Simulation summary

Cu2CdSiS4 (I-42m), conduction electrons
functional: r²SCAN + spin-orbit coupling
Seebeck coefficient (1e+18 cm⁻³ doping, 600 K): -393 μV/K
Seebeck coefficient (1e+19 cm⁻³ doping, 600 K): -205 μV/K
Seebeck coefficient (1e+20 cm⁻³ doping, 600 K): -70 μV/K

LaMgGa (P-62m), holes
functional: HSE06 + spin-orbit coupling
Seebeck coefficient (1e+18 cm⁻³ doping, 600 K): -8 μV/K
Seebeck coefficient (1e+19 cm⁻³ doping, 600 K): -6 μV/K
Seebeck coefficient (1e+20 cm⁻³ doping, 600 K): 11 μV/K
Seebeck coefficient (1e+21 cm⁻³ doping, 600 K): 66 μV/K